crystal & space group & system & functional & remark & result \\
\hline
sapphire (aluminum oxide) & - & $\mathrm{Ag_{i}}$, net spin 1 μB at charge +2 and 0 μB at charge +1 & DD-r2SCAN & the same atoms are lower as another defect; such values missed their lab check & vertical luminescence energy for conduction-band electron capture, initial defect charge +2 5.80 eV; vertical optical ionization energy, electron to the conduction band, initial charge state +1 8.62 eV; vertical transition energy for radiative hole capture, initial charge state +1 1.53 eV; vertical photoionisation energy for hole release from charge state +2 4.35 eV \\
c-silicon & - & $\mathrm{In_{Si}}$-$\mathrm{O_{i}}$ pair, net spin 0 μB at charge +1 and 1 μB at charge 0 & DD-r2SCAN & such values missed their lab check & vertical luminescence energy for conduction-band electron capture, initial defect charge +1 0.80 eV; vertical photoionisation energy for hole release from charge state +1 0.35 eV \\
4H-silicon carbide & - & $\mathrm{P_{Si}}$-$\mathrm{V_{Si}}$ pair, on the hexagonal site of Si and the quasi-cubic site of Si, net spin 2 μB at charge -1 and 1 μB at charge -2 & HSE06 hybrid DFT & such energies were too low in their lab check & vertical luminescence energy for conduction-band electron capture, initial defect charge -1 0.51 eV; vertical optical ionization energy, electron to the conduction band, initial charge state -2 1.16 eV; vertical transition energy for radiative hole capture, initial charge state -2 1.98 eV; vertical photoionisation energy for hole release from charge state -1 2.63 eV \\
rutile titanium dioxide & P4$_2$/mnm, No. 136 & $\mathrm{Pt_{Ti}}$, net spin 2 μB at charge +2 and 1 μB at charge +1 & r2SCAN meta-GGA & the spin is unsure; depends on the cell's size; such energies were too low in their lab check & vertical luminescence energy for conduction-band electron capture, initial defect charge +2 1.58 eV \\
beta-gallium(III) oxide & - & $\mathrm{Pb_{Ga}}$, on the Ga site with 6 O neighbours at a mean 2.00 Å, net spin 1 μB at charge 0 and 0 μB at charge -1 & r2SCAN meta-GGA & one charge is never the lowest (negative U); the host also self-traps holes; such energies were too low in their lab check & vertical transition energy for radiative hole capture, initial charge state -1 1.55 eV \\
α-gallium nitride & - & $\mathrm{Fe_{Ga}}$-$\mathrm{H_{i}}$ pair, net spin 5 μB at charge +1 and 4 μB at charge 0, in a metastable form at charge +1 & HISS & such values missed their lab check & vertical luminescence energy for conduction-band electron capture, initial defect charge +1 1.59 eV; vertical optical ionization energy, electron to the conduction band, initial charge state 0 3.64 eV; vertical transition energy for radiative hole capture, initial charge state 0 0.42 eV; vertical photoionisation energy for hole release from charge state +1 2.47 eV \\
bixbyite In2O3 & Ia-3 & Pd on In's site, on the In site with 6 O neighbours at a mean 2.18 Å, net spin 0 μB at charge +1 and 1 μB at charge 0 & HISS & the host also self-traps holes; such values missed their lab check & vertical transition energy for radiative hole capture, initial charge state 0 1.13 eV \\
monoclinic hafnia & P2$_1$/c, No. 14 & $\mathrm{Ba_{Hf}}$-$\mathrm{H_{i}}$ pair, net spin 1 μB at charge 0 and 0 μB at charge -1, in a metastable form at charge -1 & HISS & one charge is never the lowest (negative U); the host also self-traps holes; such values missed their lab check & vertical transition energy for radiative hole capture, initial charge state -1 0.44 eV; vertical photoionisation energy for hole release from charge state 0 3.62 eV \\
magnesium oxide & Fm$\bar{3}$m, No. 225 & $\mathrm{Re_{Mg}}$, net spin 3 μB at charge +2 and 2 μB at charge +1 & HISS & such values missed their lab check & vertical luminescence energy for conduction-band electron capture, initial defect charge +2 2.32 eV; vertical optical ionization energy, electron to the conduction band, initial charge state +1 4.89 eV; vertical transition energy for radiative hole capture, initial charge state +1 2.92 eV; vertical photoionisation energy for hole release from charge state +2 5.49 eV \\
m-zirconium dioxide & - & $\mathrm{Cl_{O}}$, on the O site with 3 Zr neighbours at a mean 2.09 Å, net spin 0 μB at charge +1 and 1 μB at charge 0 & r2SCAN meta-GGA & the host also self-traps holes; such energies were too low in their lab check & vertical transition energy for radiative hole capture, initial charge state 0 3.42 eV \\
zinc-blende gallium phosphide & - & $\mathrm{V_{Ga}}$, net spin 2 μB at charge -1 and 1 μB at charge -2 & DD-r2SCAN & such values missed their lab check & vertical luminescence energy for conduction-band electron capture, initial defect charge -1 1.23 eV; vertical optical ionization energy, electron to the conduction band, initial charge state -2 1.66 eV; vertical transition energy for radiative hole capture, initial charge state -2 0.70 eV; vertical photoionisation energy for hole release from charge state -1 1.12 eV \\
2H-tungsten diselenide & - & $\mathrm{P_{Se}}$, net spin 1 μB at charge 0 and 0 μB at charge -1 & HISS & such values missed their lab check & vertical luminescence energy for conduction-band electron capture, initial defect charge 0 1.39 eV; vertical photoionisation energy for hole release from charge state 0 0.14 eV \\
InGaZnO4 & P2/m & Sn on Ga's site next to a vacancy of Zn, with its cations ordered, net spin 1 μB at charge +2 and 0 μB at charge +1 & HISS & one charge is never the lowest (negative U); such values missed their lab check & vertical luminescence energy for conduction-band electron capture, initial defect charge +2 0.75 eV; vertical optical ionization energy, electron to the conduction band, initial charge state +1 4.04 eV; vertical photoionisation energy for hole release from charge state +2 3.29 eV \\
α-quartz germania & - & $\mathrm{Mg_{Ge}}$, net spin 1 μB at charge +1 and 0 μB at charge 0 & HSE06 hybrid DFT & it has rearranged away from the named sites; the same atoms are lower as another defect; such energies were too low in their lab check & vertical luminescence energy for conduction-band electron capture, initial defect charge +1 2.51 eV; vertical optical ionization energy, electron to the conduction band, initial charge state 0 5.08 eV; vertical transition energy for radiative hole capture, initial charge state 0 0.51 eV; vertical photoionisation energy for hole release from charge state +1 3.07 eV \\
cubic diamond (carbon) & - & $\mathrm{As_{C}}$-$\mathrm{V_{C}}$ pair, net spin 2 μB at charge +1 and 1 μB at charge 0 & DD-r2SCAN & such values missed their lab check & vertical luminescence energy for conduction-band electron capture, initial defect charge +1 4.79 eV; vertical optical ionization energy, electron to the conduction band, initial charge state 0 4.98 eV; vertical transition energy for radiative hole capture, initial charge state 0 0.61 eV; vertical photoionisation energy for hole release from charge state +1 0.79 eV \\
2H-aluminum nitride & - & $\mathrm{S_{N}}$-$\mathrm{V_{Al}}$ pair, net spin 1 μB at charge -1 and 0 μB at charge -2 & HSE06 hybrid DFT & such energies were too low in their lab check & vertical luminescence energy for conduction-band electron capture, initial defect charge -1 2.31 eV; vertical optical ionization energy, electron to the conduction band, initial charge state -2 3.86 eV; vertical transition energy for radiative hole capture, initial charge state -2 1.74 eV; vertical photoionisation energy for hole release from charge state -1 3.29 eV \\